DFT results

pristine ruthenium (0001) substrate, B atom (bonded to 3 Cl, and to 3 Ru of the surface) of intact adsorbed BCl3, 0.99 nm⁻² coverage by RPBE ΔSCF on r²SCAN+rVV10 geometries (remark: not checked against measurements; at best metastable, as a reacted form is lower) => shift in B 1s core ionisation energy (binding energy plus adsorbate-free surface work function) relative to boron attached to 3 Cl in BCl3 gas -3.12 eV